## iPrOH adsorbed on bare α-quartz SiO2(0001), closed by siloxane bridges, adsorbed as the whole molecule, 0.70 per square nanometre
r²SCAN+rVV10 results
remark: not checked against measurements
E_ads (negative for stable adsorption): -0.33 eV